Calculated properties

amorphous InGaZnO4 of low density (5.24 g/cm³), O atom (bonded to 2 In and 1 Zn; 3.49 Å from the defect) at interstitial H (charge -1; as a hydroxyl; nearest metals Zn at 2.5 Å, In at 2.7 Å, In at 2.7 Å, Zn at 3.1 Å and In at 3.3 Å) by LAK on r2SCAN geometries (remark: such values missed their lab check; a learned potential made the glass; it may ionize in a larger cell; metals trap two of the electrons, and in HSE06 such forms are almost never as stable as charge +1; includes a lasting rearrangement of the glass) → ¹⁷O quadrupole coupling constant (C_Q) 5.42 MHz